Within r²SCAN+rVV10 with HSE06 band edges, P63/mmc Hf(0001) on P42/nmc ZrO2(101) (remark: this method failed a lab check: a barrier's change between two metals on one substrate) is found to have an n-SBH of 1.03 eV and a p-SBH of 4.66 eV.
Within r²SCAN+rVV10, hexagonal V₂AlC(101̄0)/tetragonal MnO₂(100) is found to have a d_min (film–substrate) of 1.82 Å and an interface dipole potential of -2.66 eV.
fcc Pt(100)/orthorhombic Sb₂S₃(101), fit 3 was studied in r²SCAN+rVV10, where its d_min (film–substrate) equals 2.20 Å and its interface dipole potential equals 0.248 eV.
a hexagonal Ti₂InN(0001) contact on hexagonal CaIn₂P₂(0001) was studied in r²SCAN+rVV10 with HSE06 band edges (remark: this method failed a lab check: a barrier's change between two metals on one substrate), where its n-SBH equals 1.19 eV and its p-SBH equals -0.0441 eV.
cubic ScPt₃(100)/cubic RbBr(100), fit 3 was studied in r²SCAN+rVV10 (remark: this method failed a lab check: work of separation), where its work of separation per unit area equals 0.559 J/m2.
Zr3Zn3N (Fd-3m) was studied in r2SCAN meta-GGA, where its r2SCAN work of adhesion to Ru(0001) equals 3.98 J/m2.
Within r²SCAN+rVV10 with HSE06 band edges, P63/mcm Ti5Si3(0001) on F-43m GaP(111)B (remark: this method failed a lab check: a barrier's change between two metals on one substrate) is found to have an n-SBH of 1.26 eV and a p-SBH of 0.952 eV.
the cubic PbS(110)/cubic Ge(100) heterointerface, fit 4 was studied in r²SCAN+rVV10 with HSE06 band edges, where its valence band offset ΔE_v (positive if lower in the substrate) equals -0.338 eV and its conduction band offset ΔE_c (positive if lower in the substrate) equals -0.566 eV.
Within r²SCAN+rVV10 with HSE06 band edges, a hexagonal Cd(0001) contact on cubic Lu₂O₃(110) (remark: this method failed a lab check: a barrier's change between two metals on one substrate) is found to have an n-SBH of 2.30 eV and a p-SBH of 3.42 eV.
Within r²SCAN+rVV10, fcc Pb(100)/rhombohedral Ga₇Te₁₀(011̄2) (remark: this method failed a lab check: work of separation) is found to have a work of separation per unit area of 0.732 J/m2.
L12 VIr₃(110)/rhombohedral TiNb₃O₆(101̄1) was studied in r²SCAN+rVV10 (remark: this method failed a lab check: work of separation), where its work of separation per unit area equals 2.10 J/m2.
Within r²SCAN+rVV10 with HSE06 band edges, the orthorhombic BaI₂(101)/cubic In₂O₃(110) heterointerface is found to have a valence band offset ΔE_v (positive if lower in the substrate) of 0.708 eV and a conduction band offset ΔE_c (positive if lower in the substrate) of 2.00 eV.